Calculated properties

Compound	Symmetry	Case	Method	Remark	Result
SiO2 on the {0001} faces of 4H-SiC	-	Si atom (bonded to 3 C at 1.87 to 2.01 Å; 1.8 Å from the defect's centre; 3.5 Å into the 4H-SiC from the interface at the Si face (0001) of 4H-SiC) at a C vacancy (charge 0; 3.8 Å into the 4H-SiC from the interface at the Si face (0001) of 4H-SiC) in a stack	HSE06 ΔSCF	atoms' shifts narrowly missed their lab check; one small model of the interface; the frozen core made Si's shifts 12% too large in test molecules	EB(Si 2p, with defect) − EB(Si 2p, same atom without defect) -0.17 eV
HfO2/SiO2 on s-Si0.75Ge0.25(001) (pseudomorphic to Si)	-	Si atom (bonded to 1 H at 1.50 Å, 2 Si at 2.34 to 2.35 Å and 1 Ge at 2.40 Å; bonded to the added H; 1.5 Å into the Si0.75Ge0.25 from the Si0.75Ge0.25/SiO2 interface at the channel's upper face) at a Si vacancy with added 3 H (charge -1; 3.2 Å into the Si0.75Ge0.25 from the Si0.75Ge0.25/SiO2 interface at the channel's upper face) in a stack	HSE06 ΔSCF	atoms' shifts narrowly missed their lab check; one small model of the interface; the alloy is an ordered stand-in; the frozen core made Si's shifts 12% too large in test molecules	EB(Si 2p, with defect) − EB(Si 2p, same atom without defect) -0.51 eV
a-HfO2/a-SiO2 stack	-	Si atom (bonded to 4 O at 1.60 to 1.64 Å; 7.4 Å from the defect's centre; 1.5 Å into the amorphous SiO2 from the other interface) at interstitial H (charge +1; 5.7 Å into the amorphous SiO2 from the interface) in a stack	HSE06 ΔSCF	atoms' shifts narrowly missed their lab check; one small model of the interface; the frozen core made Si's shifts 12% too large in test molecules	silicon 2p binding energy minus its average over the interior of the amorphous SiO2 lacking the defect 0.06 eV
SiO2 on Si(110)	-	Si atom (bonded to 1 O at 1.64 Å and 3 Si at 2.34 to 2.38 Å; 3.2 Å from the defect's centre; 1.0 Å into the Si from the interface) at interstitial H (charge +1; 1.7 Å into the Si from the interface) in a stack	HSE06 ΔSCF	atoms' shifts narrowly missed their lab check; one small model of the interface; the frozen core made Si's shifts 12% too large in test molecules	Si 2p binding energy shift with respect to the average in the interior of defect-free silicon 1.49 eV
4H-SiC	P63mc	Si on the C site next to O in an interstitial position, 4H polytype, charge 0, on the C site with 4 Si at 1.89 Å, atom: Si with 1 O at 1.61 Å and 3 Si at 2.11 to 2.14 Å, part of the defect	PBEsol ΔSCF on r2SCAN geometries	such values missed their lab check; the frozen core may make Si's shifts 10 to 20% too large	Si 2p core-level binding energy shift relative to the average over Si sites in the perfect crystal -2.05 eV
HfO2/Si(001) interface	-	Si atom (bonded to 1 O at 1.66 Å, 1 N at 1.73 Å and 2 Si at 2.33 to 2.37 Å; bonded to the added N; 0.6 Å into the Si from the interface) at a Si dangling bond (backed by two Si and one O) with added NH2 (charge 0; 0.4 Å into the amorphous HfO2 from the interface) in a stack	PBEsol ΔSCF on HSE06 geometries	atoms' shifts narrowly missed their lab check; one small model of the interface; the frozen core made Si's shifts 12% too large in test molecules	EB(Si 2p, with defect) − EB(Si 2p, same atom without defect) 0.21 eV; initial-state contribution to the Si 2p core-level shift relative to the same atom without the defect 0.13 eV; final-state relaxation contribution to the Si 2p BE shift vs. the same atom with no defect 0.08 eV
Si3N4/Si(001) interface	-	Si atom (bonded to 4 Si at 2.36 to 2.51 Å; 4.2 Å from the defect's centre; 8.1 Å into the Si from the other interface) at interstitial H (charge -1; 8.1 Å into the Si from the interface) in a stack	HSE06 ΔSCF	atoms' shifts narrowly missed their lab check; one small model of the interface; the frozen core made Si's shifts 12% too large in test molecules	EB(Si 2p, with defect) − EB(Si 2p, same atom without defect) -0.72 eV
model 2 of an amorphous SiO2 film on amorphous InGaZnO4	-	Si atom (bonded to 3 O at 1.59 to 1.64 Å and 1 F at 1.62 Å; bonded to the added F; 0.5 Å into the amorphous SiO2 from the interface) at an O vacancy with added H and F (charge +2; 0.9 Å into the amorphous InGaZnO4 from the interface) in a stack	r2SCAN ΔSCF on HSE06 geometries	atoms' shifts narrowly missed their lab check; one small model of the interface; the frozen core made Si's shifts 12% too large in test molecules	silicon 2p binding energy minus its average over the interior of the amorphous SiO2 lacking the defect 1.41 eV
SiO2 on Si0.75Ge0.25(001) strained to Si	-	Si atom (bonded to 3 Si at 2.35 to 2.54 Å; 2.1 Å from the defect's centre; 6.2 Å into the Si0.75Ge0.25 from the interface) at a Ge vacancy (charge 0; 7.7 Å into the Si0.75Ge0.25 from the interface) in a stack	PBEsol ΔSCF on HSE06 geometries	atoms' shifts narrowly missed their lab check; one small model of the interface; the alloy is an ordered stand-in; the frozen core made Si's shifts 12% too large in test molecules	Si 2p core-level shift relative to the mean binding energy inside defect-free Si0.75Ge0.25 -0.13 eV; initial-state contribution to the Si 2p core-level shift relative to the mean line position inside defect-free Si0.75Ge0.25 0.43 eV; contribution of final-state effects to the silicon 2p XPS peak shift from the mean position inside the Si0.75Ge0.25 without the defect -0.56 eV
Si4O5N2/Si(001) interface	-	Si atom (bonded to 1 N at 1.87 Å and 3 Si at 2.42 to 2.45 Å; bonded to the added N; 1.8 Å into the Si from the interface) at a Si dangling bond (backed by three Si, a centre of the Pb family) with N in place of the Si (charge 0; 0.8 Å into the Si from the interface) in a stack	PBEsol ΔSCF on HSE06 geometries	atoms' shifts narrowly missed their lab check; one small model of the interface; the frozen core made Si's shifts 12% too large in test molecules	EB(Si 2p, with defect) − EB(Si 2p, same atom without defect) 0.97 eV; initial-state contribution to the Si 2p core-level shift relative to the same atom without the defect 0.97 eV; final-state relaxation contribution to the Si 2p BE shift vs. the same atom with no defect 0.00 eV
SiO2 on the Si3N4 substrate	-	Si atom (bonded to 3 O at 1.59 to 1.83 Å and 1 N at 1.67 Å; 2.5 Å from the defect's centre; 1.2 Å into the amorphous SiO2 from the interface) at an O vacancy (charge +2; 0.2 Å into the amorphous SiO2 from the interface) in a stack	r2SCAN ΔSCF on HSE06 geometries	atoms' shifts narrowly missed their lab check; one small model of the interface; the defect has rebonded away from its first site; a final state kept from drawing electrons into an empty level; the frozen core made Si's shifts 12% too large in test molecules	EB(Si 2p, with defect) − EB(Si 2p, same atom without defect) 1.96 eV